Si2N2O glass, reaction Si-O + HBr → Si-Br + H-O of one molecule with one Si-O bond, scissile bond of 1.62 Å chosen to give a low-energy transition structure, attacked Si center bearing 2 O and 2 N, departing O 2-fold coordinated by Si with a bond angle of 120° by r2SCAN+rVV10 (remark: not checked against measurements; a learned potential made the glass) → energy of the pre-reaction complex relative to the gas-phase molecule and the bare glass 0.42 eV
carbon-bridged OSG (SiCOH) with bridging CH2:O = 1:3 (model Si32C16O48H32), reaction Si-O + HBr → Si-Br + H-O of one molecule with one Si-O bond, scissile bond of 1.64 Å chosen to give a low-energy transition structure, attacked Si center bearing 3 O and 1 C, departing O 2-fold coordinated by Si with a bond angle of 135° by rev-vdW-DF2 on r2SCAN+rVV10 geometries (remark: not checked against measurements; the glass is a bond-switching model) → energy of the pre-reaction complex relative to the gas-phase molecule and the bare glass -0.06 eV